Computed values

| Crystal | Symmetry | Theory | Electron affinity from one-shot GW [eV] | G0W0 ionization potential of the most stable surface [eV] |
|---|---|---|---|---|
| Rb₃BO₃(102̄) surface | P2₁/c, No. 14 | G0W0 from r2SCAN, with the vacuum from r2SCAN | -1.07 | 4.39 |